Simulation summary

With HSE06, we obtain for osmium on the aluminum site (OsAl) in alpha-Al2O3 [R-3c, rhombohedral] (charge 0, spin 1/2, about C3 symmetry, nucleus: O with 4 Al at 1.84 to 1.98 Å, 3.85 Å from the atom with the most spin, mean of 3 alike) an oxygen-17 hyperfine interaction tensor eigenvalue closest to zero of -1.05 MHz, a ¹⁷O HFC principal value Aii (second largest in magnitude) of -1.07 MHz, a ¹⁷O HFC principal value Aii (greatest in magnitude) of -2.27 MHz and a core-polarization contribution to the ¹⁷O isotropic hyperfine coupling constant of 0.15 MHz.
With HSE06, we obtain for In on Hf's site next to interstitial Li in monoclinic HfO2 [P21/c] (charge +1, spin 1/2, about C1 symmetry, nucleus: O with 3 Hf at 2.04 to 2.12 Å, 2.78 Å from the atom with the most spin) an oxygen-17 hyperfine interaction tensor eigenvalue closest to zero of 0.99 MHz, a ¹⁷O HFC principal value Aii (second largest in magnitude) of 1.26 MHz, a ¹⁷O HFC principal value Aii (greatest in magnitude) of -14.0 MHz and a core-polarization contribution to the ¹⁷O isotropic hyperfine coupling constant of 4.23 MHz.
Calculations on the yttrium–hydrogen complex (Y_Hf–H_i) in ZrHfO4 [Pc, monoclinic] (polar orthorhombic phase, Hf and Zr in alternate (001) planes, charge +1, spin 1/2, about C1 symmetry, nucleus: O with 2 Zr at 2.06 to 2.36 Å, 1 Hf at 2.16 Å and 1 O at 2.34 Å, 2.34 Å from the atom with the most spin) with HSE06 yield an oxygen-17 hyperfine interaction tensor eigenvalue closest to zero of 10.3 MHz, a ¹⁷O HFC principal value Aii (second largest in magnitude) of 11.5 MHz, a ¹⁷O HFC principal value Aii (greatest in magnitude) of -152 MHz and a core-polarization contribution to the ¹⁷O isotropic hyperfine coupling constant of 46.8 MHz.